crystal & space group & case & theory & remark & result \\
\hline
molybdenite (MoS$_{2}$) & #194 & defect pair of W at the Mo position and a vacant S site, 2H polytype, at the measured lattice, charge 0, atom: Mo with 5 S at 2.37 to 2.39 Å and 1 W at 3.06 Å, 2.4 Å from the defect & r²SCAN & - & ground-state Bader charge of Mo 1.08 e; change in Mo Bader charge relative to the perfect crystal -0.16 e \\
polar orthorhombic HfO$_{2}$ & #29 & defect pair of Ti at the Hf position and Y at the Hf position, charge state 0, total spin 1/2, approximate point group C1 & PBEsol on HSE06 geometries & a lower, rearranged state exists; the electron may be partly the host's own & summed spin population Σρ(Hf) -0.02 electrons; summed spin population Σρ(O) 1.04 electrons; summed spin population Σρ(Ti) -0.02 electrons; summed spin population Σρ(Y) 0.00 electrons \\
amorphous Ga-Zn mixed oxide with a molar Ga-to-Zn ratio of 1:5 & - & O atom (neighbours Zn at 1.97 Å (which has 3 O), Zn at 1.98 Å (4 O), Zn at 1.98 Å (3 O), Zn at 1.98 Å (4 O); 2.65 Å from the defect) at an O vacancy (charge 0; the missing O was bonded to 4 Zn; nearest metals Zn at 1.5 Å, Zn at 1.8 Å, Zn at 1.9 Å, Zn at 2.5 Å and Zn at 3.3 Å), 1 eV broadening, energies calibrated against the measured ZnO peak & LAK with a full core hole on r2SCAN geometries & such values missed their lab check; a learned potential made the glass & O K-edge absorption onset at a cross section of 0.25 Mb 531.61 eV; centroid energy of the O K-edge absorption spectrum between 528 and 548 eV 538.82 eV; energy of the 1st of 3 peaks in the oxygen K-edge X-ray absorption spectrum 533.1 eV; photon energy of O K-edge absorption peak 2 of 3 538.0 eV; O K-edge absorption peak energy (3rd of 3 peaks) 542.9 eV \\
otherwise clean GaAs(110) surface & - & reaction CH3* + H* → CH4(g) (recombinative desorption) at two bonded surface atoms (Ga-CH3 and N-H), surface cell area 1.35 nm² & RPBE//r2SCAN+rVV10 & not checked against measurements & energy of reaction to the separated products 0.41 eV; reaction energy, final state = products on the surface before desorption 0.53 eV; E$_{des}$ of the gaseous product -0.13 eV \\